Task: estimate the r²SCAN+U+rVV10 result for MnMoTeO6 (space group P2_12_12).
Answer: bulk over shear modulus 2.10, longitudinal sound speed 4.61 km/s, transverse sound speed 2.49 km/s, mean sound speed 2.78 km/s, Debye temperature 349 K and minimum lattice thermal conductivity 0.95 W/(m K)

Q: What does DFT (r2SCAN) give for ErNi9In2 (space group P4/mbm)?
A: The elastic constant (C11) is 262 GPa, the elastic constant (C12) is 115 GPa, the elastic constant (C13) is 112 GPa, the elastic constant (C33) is 233 GPa, the elastic constant (C44) is 59.7 GPa and the elastic constant (C66) is 87.9 GPa.

Task: estimate the DFT (r2SCAN) result for Y2RhAgC (space group P4/mmm).
Answer: resistivity times mean free path along worst axis 22.5 ×10⁻¹⁶ Ω m²

Task: estimate the DFT (r2SCAN) result for ordered SrPt2Sn1.5Si0.5 (space group P-4m2).
Answer: volume 22.1 Å³ per atom

Q: What does DFT (r2SCAN) give for FeNi2Pt6 (space group P4_2/mnm)?
A: The states at the Fermi level is 0.60 per eV per atom.

Task: estimate the DFT (r2SCAN) result for LiAmSe2 (space group R-3m).
Answer: site moments (Am) 6.02 μB and site moments (Se) -0.15 μB

Q: What does DFT (r2SCAN) give for Na2SrOsO5 (space group Immm)?
A: The electron density of states mass is 1.4 m_e, the effective density of conduction states at 300 K is 4.1e+19 per cm³, the distance to the next conduction band of its spin is 0.75 eV, the hole mass is 4.3 m_e, the hole density of states mass is 6.4 m_e and the effective density of valence states at 300 K is 4.1e+20 per cm³.

Task: estimate the hybrid DFT (HSE06) result for KTl2I3 (space group Immm).
Answer: calculated least direct gap 3.38 eV, calculated band gap with spin-orbit coupling 2.87 eV and calculated least direct gap with spin-orbit coupling 2.87 eV

Task: estimate the DFT (r2SCAN) result for La2MnAgN (space group P4/mmm).
Answer: permittivity at 633 nm (ε1) 0.74 and permittivity at 633 nm (ε2) 14

Task: estimate the r²SCAN+rVV10 result for Tl2MnSb2Se6 (space group C2/m).
Answer: electrons per atom (filled shells, Tl 6s) 1.8, band centre from the Fermi level (filled shells, Tl 6s) -4.92 eV, electrons per atom (filled shells, Tl 6p) 1.1, electrons per atom (filled shells, Mn 3d) 5.3, band centre from the Fermi level (filled shells, Mn 3d) -3.25 eV and electrons per atom (filled shells, Sb 5s) 1.9

Task: estimate the r²SCAN+rVV10 result for C15H13NO3 (space group P-1).
Answer: energy of formation -0.10 eV per atom

Q: What does DFT (r2SCAN) give for Cs4RbAu2H (space group C2/m)?
A: The states at the Fermi level is 0.56 per eV per atom.

Q: What does r²SCAN+rVV10 shifted to the HSE06 gap give for Na3Ac2PuSe6 (space group C2/m)?
A: The refractive index at 589 nm (nearly perpendicular to the ab plane) is 2.15, the refractive index at 589 nm (along b) is 2.28 and the refractive index at 589 nm (at 3° from a) is 2.29.

Task: estimate the r²SCAN+U result for trirutile nickel tantalate.
Answer: distance to the next valence band of its spin 0.07 eV

Q: What does DFT (r2SCAN) give for K2(H6TeO6)(NO3)2·2H2O (space group P2_1/c)?
A: The bulk over shear modulus is 2.09, the longitudinal sound speed is 3.98 km/s, the transverse sound speed is 2.15 km/s, the mean sound speed is 2.40 km/s, the Debye temperature is 322 K and the minimum lattice thermal conductivity is 0.93 W/(m K).

Q: What does DFT (r2SCAN) give for La3Pt8Zn (space group R3m)?
A: The interband ε2 (3 eV) is 15 and the interband ε2 (5 eV) is 9.3.